| formula | case | functional | remark | Bader effective charge of oxygen in the ground state [e] | Bader charge of O with the core hole (hole charge included) [e] |
|---|---|---|---|---|---|
| dried amorphous SiO2, with strained, exposed Si and 1.4 free OH per nm² | surface O atom (bonded to H and Si; donating an H bond to O; 0.8 Å below the adsorbate-free surface's top heavy atom) beside reacted BuPO3H2 (split into C4H10O3P (on Si) and H (on O)), coverage 0.69 per nm² | r2SCAN on r2SCAN+rVV10 geometries | one small patch, and a learned potential made the glass; the surface is metastable, as it has a lower form; other products may be lower | -1.49 | -1.02 |